Calculated properties

Formula	Symmetry	Theory	Calculated band gap [eV]
calcium iron iridium germanide (Ca₂FeIr₄Ge₃)	P4̄m2, tetragonal	LDA	0.0
titanium vanadium manganese sulfide (TiVMn₂S₈)	P1̄, triclinic	HSE06	0.0